- interface of β-Ga₂O₃ with β-AlGaO₃ (substrate: β-Al₀.₅In₀.₂₅Ga₁.₂₅O₃(010)): a dielectric-dependent hybrid with spin–orbit coupling (remark: this method failed a lab check: barrier for holes) hole barrier from β-Ga₂O₃ into β-AlGaO₃ 0.0227 eV
- Ge/ZnSe on Ge(110): HSE06 with spin–orbit coupling hole barrier from Ge into ZnSe 1.55 eV, calculated band gap E_g of Ge 0.716 eV, calculated band gap E_g of ZnSe 2.32 eV [measured: the interface of Ge with ZnSe: valence band offset 1.4 eV (in size)]
- KNbO3/PbTiO3 on KNbO3(001): a dielectric-dependent hybrid with spin–orbit coupling hole barrier from KNbO₃ into PbTiO₃ -1.00 eV, calculated band gap E_g of KNbO₃ 2.89 eV, calculated band gap E_g of PbTiO₃ 2.36 eV
- interface of SrTiO₃ with LaAl₀.₂₅Sc₀.₇₅O₃ (substrate: LaAl₀.₂₅Sc₀.₇₅O₃(001)): a dielectric-dependent hybrid with spin–orbit coupling hole barrier from SrTiO₃ into LaAl₀.₂₅Sc₀.₇₅O₃ 0.281 eV, calculated band gap E_g of SrTiO₃ 3.37 eV, calculated band gap E_g of LaAl₀.₂₅Sc₀.₇₅O₃ 6.28 eV